{"compound": "amorphous Al2O3 with 7.2 OH per nm²", "system": "Ti atom (bonded to 4 O, and to O of the surface) of intact adsorbed Ti(OMe)4, coverage 0.90 per nm²", "method": "PBEsol ΔSCF on r2SCAN+rVV10 geometries", "remark": "its lab check passed, but had no case like this; one small patch, and a learned potential made the glass; the surface is metastable, as it has a lower form; its calibration, in a metal, may not carry over; less sure, as electrons probably drifted into a level that the hole pulls down; less sure for a transition metal in a compound", "binding energy E_b of the titanium 2p3/2 level with respect to the vacuum level of the surface without adsorbates (calibrated to one measured line) [eV]": 462.60}